r²SCAN gives Al2 Gd3 Ni6 in Im-3m, No. 229 a nearest-neighbour bond length d(Ni–Al) of 2.46 angstrom and a nearest-neighbour bond length d(Gd–Ni) of 2.80 angstrom.
r²SCAN gives Mg1 Pd1 Zn1 in Imma, No. 74 a Zn–Zn nearest-neighbor distance of 2.48 angstrom, a nearest-neighbour bond length d(Pd–Zn) of 2.56 angstrom and a nearest-neighbour bond length d(Mg–Pd) of 2.94 angstrom.
r2SCAN+rVV10 gives Zr2TiTe6 in C2/m a nearest-neighbour bond length d(Ti–Te) of 2.80 angstrom and a nearest-neighbour bond length d(Zr–Te) of 2.88 angstrom.
r²SCAN gives Ca1 Co1 N3 in Pmma, No. 51 a N–N nearest-neighbor distance of 1.15 angstrom, a nearest-neighbour bond length d(Co–N) of 1.74 angstrom and a nearest-neighbour bond length d(Ca–N) of 2.54 angstrom.
r2SCAN+U gives Cl4 F2 K2 Mn1 in C2/m, No. 12 a nearest-neighbour bond length d(Mn–F) of 1.81 angstrom, a nearest-neighbour bond length d(Mn–Cl) of 2.30 angstrom and a nearest-neighbour bond length d(K–F) of 2.74 angstrom.
r²SCAN gives Bi1 Ga1 Pt2 Zr2 in I-42d, No. 122 a nearest-neighbour bond length d(Zr–Pt) of 2.65 angstrom, a nearest-neighbour bond length d(Pt–Ga) of 2.69 angstrom and a nearest-neighbour bond length d(Pt–Bi) of 2.81 angstrom.
r²SCAN gives Ca1 Pd1 Sc1 in P4/nmm, No. 129 a nearest-neighbour bond length d(Sc–Pd) of 2.73 angstrom and a nearest-neighbour bond length d(Ca–Pd) of 3.20 angstrom.
r²SCAN predicts that Be1 Mn1 Na1 Se3 in Cmcm, No. 63 has a nearest-neighbour bond length d(Be–Se) of 2.23 angstrom, a nearest-neighbour bond length d(Mn–Se) of 2.54 angstrom and a nearest-neighbour bond length d(Na–Se) of 2.98 angstrom.